With rev-vdW-DF2, we obtain for adsorbed RuOF on Ru(0001) with preadsorbed I at 5.9 atoms/nm² (1.02 nm² surface supercell) a shortest Ru_ads–Ru_surf distance of 2.30 Å, a shortest interfacial O–Ru bond, adsorbate O to surface Ru of 1.92 Å, a Ru-F bond length of the adsorbed species of 1.95 Å and a Ru-O bond length of the adsorbed species of 1.89 Å.